r2SCAN-D4/SMD//B3LYP-D4 gives the aqueous cleavage of the Ge-Ge bond of GeH2(GeH3)-GeH3 (a cluster model of germanium) by OH⁻ (no further explicit waters, etchant at 1 mol/L, associative path) (remark: this method missed its lab check; with so few waters the separated reactants lie too high, so the etchant seems too reactive) a Gibbs free energy of association of the separated reactants into the reactant complex at 25 °C of 16.9 kJ mol⁻¹, a G$_{rel}$ of the 1st TS (forming Ge–O bond, 25 °C, zero at separated reactants) of 35.5 kJ mol⁻¹, a ΔG(INT1, adduct) at 25 °C relative to separated reactants of 27.7 kJ mol⁻¹, a relative Gibbs energy of TS2 (Ge-Ge cleavage, 25 °C, separated reactants = 0) of 57.2 kJ mol⁻¹, a Gibbs energy of the 2nd intermediate with respect to the infinitely separated reactants at 25 °C (bond ruptured, new group attached to the centre) of 21.0 kJ mol⁻¹ and a ΔG(TS3, H transfer) vs. separated reactants at 25 °C of 51.2 kJ mol⁻¹.
r2SCAN-D4/SMD//B3LYP-D4 gives the aqueous cleavage of the Si-O bond of SiF3-OSi(OH)3 (a cluster model of SiO2) by H3PO4 (no further explicit waters, etchant at 1 mol/L, associative path) (remark: this method missed its lab check) a Gibbs free energy of association of the separated reactants into the reactant complex at 25 °C of 5.2 kJ mol⁻¹, a G$_{rel}$ of the 1st TS (forming Si–O bond, 25 °C, zero at separated reactants) of 15.5 kJ mol⁻¹, a ΔG(INT1, adduct) at 25 °C relative to separated reactants of 8.5 kJ mol⁻¹, a Gibbs free energy change from the separated reactants to the second intermediate, an adduct, at 25 °C of 44.3 kJ mol⁻¹, a Gibbs energy ΔG of the Si–O bond-breaking transition state TS3 at 25 °C referenced to infinitely separated reactants of 54.9 kJ mol⁻¹ and a Gibbs free energy of the product complex relative to the separated reactants at 25 °C of 30.8 kJ mol⁻¹.
r2SCAN-D4/SMD//B3LYP-D4 gives the oxidative attack of H$_{2}$SO$_{5}$ on the Ge–Si bond of the GeH$_{3}$–SiH$_{3}$ cluster model of SiGe in water (3 further explicit waters, etchant at 1 mol/L, its parts already together, one-step oxidation) (remark: this method missed its lab check) a Gibbs free energy of association of the separated reactants into the reactant complex at 25 °C of 30.5 kJ mol⁻¹, a free-energy barrier relative to infinitely separated reactants, Ge-O forms, Si-O forms, Ge-Si breaks, O-O breaks, 2 H transfers, 25 °C of 87.9 kJ mol⁻¹ and a Gibbs free energy of the product complex relative to the separated reactants at 25 °C of -411.2 kJ mol⁻¹.
ωB97M-V/SMD//B3LYP-D4 gives HF-induced splitting of Si(GeH$_{3}$)$_{3}$-OH (SiGe model cluster) at its Si–O bond under aqueous conditions (3 further explicit waters, etchant at 1 mol/L, associative path) (remark: this method missed its lab check) a Gibbs free energy of association of the separated reactants into the reactant complex at 25 °C of 20.5 kJ mol⁻¹, a free energy of the adduct intermediate relative to the isolated reactants at 25 °C of 59.5 kJ mol⁻¹, a ΔG(TS2, Si–O cleavage + 2 H transfers) vs. separated reactants at 25 °C of 62.0 kJ mol⁻¹ and a Gibbs free energy of the product complex relative to the separated reactants at 25 °C of 10.1 kJ mol⁻¹.
r2SCAN-D4/SMD//B3LYP-D4 gives the breaking of the Ge-O bond by H$_{3}$PO$_{4}$(aq) in germanium silicate modeled as the cluster GeF$_{3}$-OSi(OH)$_{3}$ (3 further explicit waters, etchant at 1 mol/L, associative path) (remark: this method missed its lab check) a Gibbs free energy of association of the separated reactants into the reactant complex at 25 °C of 3.4 kJ mol⁻¹, a ΔG(INT1, adduct) at 25 °C relative to separated reactants of -4.3 kJ mol⁻¹, a ΔG(separated reactants → TS2) at 25 °C (H transfer) of -2.0 kJ mol⁻¹, a Gibbs free energy change from the separated reactants to the second intermediate, an adduct, at 25 °C of -47.6 kJ mol⁻¹, a ΔG(isolated reactants → TS3) at 25 °C with the Ge-O bond forming in TS3 of -26.8 kJ mol⁻¹ and a G(INT3, adduct) − G(separated reactants) at 25 °C of -66.9 kJ mol⁻¹.
ωB97M-V/C-PCM//B3LYP-D4 predicts that the aqueous cleavage of the Sc-N bond of ScF2(H2O)-NHSc(OH)2(H2O) (a cluster model of ScN) by H3PO4 (3 further explicit waters, etchant at 1 mol/L, a path on which the metal first binds the new group) (remark: this method missed its lab check; includes the metal's uptake of water; the metal may hold too few waters; forms with a further bridge, which can be much lower, were left out) has a Gibbs free energy of association of the separated reactants into the reactant complex at 25 °C of -131.5 kJ mol⁻¹, a G$_{rel}$ of the 1st TS (forming Sc–O bond, 25 °C, zero at separated reactants) of -126.1 kJ mol⁻¹, a relative Gibbs energy ΔG of the intermediate (bond uncleaved, incoming non-water group bound to the metal, 25 °C, separated reactants as zero) of -175.2 kJ mol⁻¹, a G(TS2) − G(separated reactants) for Sc–N bond breaking with H transfer at 25 °C of -108.8 kJ mol⁻¹ and a Gibbs free energy of the product complex relative to the separated reactants at 25 °C of -213.6 kJ mol⁻¹.
LC-ωPBE-D3(BJ)/SMD//B3LYP-D4 gives the aqueous cleavage of the Sn-O bond of Sn(OH)3-OZn(OH)(H2O)2 (a cluster model of an oxide of In, Ga, Zn or Sn, such as IGZO or ITO) by acid hydrolysis with H3O⁺ (3 further explicit waters, etchant at 1 mol/L, hydrolysis) (remark: this method missed its lab check; includes the metal's uptake of water; the metal may hold too few waters; forms with a further bridge, which can be much lower, were left out) a Gibbs free energy of association of the separated reactants into the reactant complex at 25 °C of -128.6 kJ mol⁻¹, a Gibbs energy of the transition state relative to the separated reactants (Sn-O breaking and H transfer, 25 °C) of -79.2 kJ mol⁻¹ and a Gibbs free energy of the product complex relative to the separated reactants at 25 °C of -104.8 kJ mol⁻¹.
PBE0-D3(BJ)/SMD//B3LYP-D4 gives the aqueous cleavage of the Ge-O bond of GeH2(GeH3)-OH (a cluster model of germanium) by OH⁻ (3 further explicit waters, etchant at 1 mol/L, associative path) (remark: this method missed its lab check) a Gibbs free energy of association of the separated reactants into the reactant complex at 25 °C of 11.9 kJ mol⁻¹, a Gibbs free energy difference ΔG at 25 °C of transition state 1 (Ge-O formation accompanied by H transfer) with respect to the sum of the isolated reactants of 42.0 kJ mol⁻¹, a free energy of the adduct intermediate relative to the isolated reactants at 25 °C of 36.0 kJ mol⁻¹, a G(TS2) − G(separated reactants) for Ge–O bond breaking with H transfer at 25 °C of 42.7 kJ mol⁻¹ and a Gibbs free energy of the product complex relative to the separated reactants at 25 °C of 12.0 kJ mol⁻¹.
ωB97M-V/C-PCM//B3LYP-D4 gives Si–O scission (cluster: Si(OSiH$_{3}$)(CH$_{3}$)$_{2}$-OSiH$_{3}$, model for: low-k SiCOH, etchant: aq. F⁻) (3 further explicit waters, etchant at 1 mol/L, associative path) (remark: this method missed its lab check) a Gibbs free energy of association of the separated reactants into the reactant complex at 25 °C of 46.2 kJ mol⁻¹, a free energy of the adduct intermediate relative to the isolated reactants at 25 °C of 61.8 kJ mol⁻¹, a Gibbs energy of the Si–O cleavage transition state (TS2) at 25 °C measured from the reactants at infinite separation of 81.2 kJ mol⁻¹ and a Gibbs free energy of the product complex relative to the separated reactants at 25 °C of 64.6 kJ mol⁻¹.
DLPNO-CCSD(T)/CBS//B3LYP-D4 plus ωB97M-V/SMD solvation gives the aqueous cleavage of the Ge-H bond of GeH$_{3}$-H by HF$_{2}$⁻ with NH$_{4}$⁺ (3 further explicit waters, etchant at 1 mol/L, its parts already together, direct path with no adduct) (remark: this method missed its lab check) a Gibbs free energy of association of the separated reactants into the reactant complex at 25 °C of 30.0 kJ mol⁻¹, a Gibbs free energy of activation for Ge–F bond formation, Ge–H bond cleavage and H transfer at 25 °C relative to the separated reactants of 144.1 kJ mol⁻¹ and a Gibbs free energy of the product complex relative to the separated reactants at 25 °C of 27.8 kJ mol⁻¹.
ωB97M-V/C-PCM//B3LYP-D4 gives Si–N bond cleavage by OH⁻ at Si(NH$_{2}$)$_{2}$-NH in the Si(NH$_{2}$)$_{2}$NH(SiH$_{2}$NH)$_{3}$ ring (silicon nitride cluster model) in aqueous solution (3 further explicit waters, etchant at 1 mol/L, associative path) (remark: this method missed its lab check) a Gibbs free energy of association of the separated reactants into the reactant complex at 25 °C of 37.6 kJ mol⁻¹, a G$_{rel}$ of the 1st TS (forming Si–O bond, 25 °C, zero at separated reactants) of 65.0 kJ mol⁻¹, a free energy of the adduct intermediate relative to the isolated reactants at 25 °C of 25.6 kJ mol⁻¹, a G(TS2) − G(separated reactants) for Si–N bond breaking with H transfer at 25 °C of 83.6 kJ mol⁻¹ and a Gibbs free energy of the product complex relative to the separated reactants at 25 °C of -18.5 kJ mol⁻¹.
ωB97M-V/SMD//B3LYP-D4 gives the aqueous cleavage of the Si-Si bond of Si(OH)2-Si on an edge of a ten-atom cage cut from silicon and capped with H, as on a (100) face (a cluster model of silicon) by OH⁻ with N(CH3)4⁺ (3 further explicit waters, etchant at 1 mol/L, its parts already together, associative path) (remark: this method missed its lab check) a Gibbs free energy of association of the separated reactants into the reactant complex at 25 °C of -24.9 kJ mol⁻¹, a G$_{rel}$ of the 1st TS (forming Si–O bond, 25 °C, zero at separated reactants) of 31.4 kJ mol⁻¹, a ΔG(INT1, adduct) at 25 °C relative to separated reactants of -6.8 kJ mol⁻¹, a Gibbs energy of the 2nd intermediate with respect to the infinitely separated reactants at 25 °C (bond ruptured, new group attached to the centre) of -48.7 kJ mol⁻¹, a ΔG(TS3, H transfer) vs. separated reactants at 25 °C of -34.5 kJ mol⁻¹ and a Gibbs free energy of the product complex relative to the separated reactants at 25 °C of -109.0 kJ mol⁻¹.